First-principles data

At the r²SCAN ΔSCF on r²SCAN+rVV10 geometries level, a Cl atom (bonded to Ru of the surface) of reacted Cl2 (split into 2 × Cl (on Ru)) on Ru(0001), with a full layer of H in fcc hollows (coverage 0.99 per nm²) (remark: not checked against measurements; other products may be lower) shows a core-level Cl 2p3/2 binding-energy shift (relative to Cl bonded to Cl in gaseous Cl2, after adding the adsorbate-free surface's work function) of -6.48 eV, an initial-state part of the Cl 2p3/2 shift (relative to Cl bonded to Cl in gaseous Cl2, after adding the adsorbate-free surface's work function) of -2.72 eV and a final-state (screening) part of the Cl 2p3/2 shift (relative to Cl bonded to Cl in gaseous Cl2, after adding the adsorbate-free surface's work function) of -3.76 eV.
According to PBEsol ΔSCF on r²SCAN+rVV10 geometries, a Cl atom (in Cl3Hf; bonded to Hf; one of 3 alike) of the adsorbed product of the step O-H* + HfCl4 → O-HfCl3* + HCl on amorphous SiO$_2$ surface with OH at an areal density of 4.1 nm⁻² (coverage 0.69 per nm²) (remark: not checked against measurements; one small patch, and a learned potential made the glass; the surface is metastable, as it has a lower form; the product may have lower forms) has a core-level Cl 2p3/2 binding-energy shift (relative to Cl bonded to Hf in gaseous HfCl4) of -1.23 eV.